As16Cd4In7NiSn4(112) surface (I-4, No. 82); r2SCAN+rVV10; γ_surf: 0.8 J m-2
Eu4H9(111) surface (I4/mmm, No. 139); r²SCAN; γ_surf: 0.7 J m-2
Cs5P2I (I4/mcm), (102) surface; r2SCAN+rVV10; γ_surf: 0.3 J m-2
AlMn5Ti6(001) surface (Immm, No. 71); r²SCAN; γ_surf: 1.8 J m-2
Mo3NZn2(221) surface (P4132, No. 213); r²SCAN; γ_surf: 2.2 J m-2
ZrGeO4 (P-421m), (201) surface; r²SCAN; γ_surf: 0.9 J m-2
Ag18MnN6O18Se5(100) surface (P1, No. 1); r²SCAN; γ_surf: 0.5 J m-2
Au2Bi4Rb(110) surface (P42/mnm, No. 136); r2SCAN+rVV10; γ_surf: 0.5 J m-2
BTaW(150) surface (Cmcm, No. 63); r²SCAN; γ_surf: 3.2 J m-2
InNb3(210) surface (Pm-3n, No. 223); r²SCAN; γ_surf: 1.9 J m-2
Cs12Hg11PbSb12Se36(110) surface (Cm, No. 8); r²SCAN (remark: perhaps lowered by a distortion); γ_surf: 0.2 J m-2
AlCrMgS4(001) surface (Imma, No. 74); r²SCAN (remark: may be polar); γ_surf: 1.0 J m-2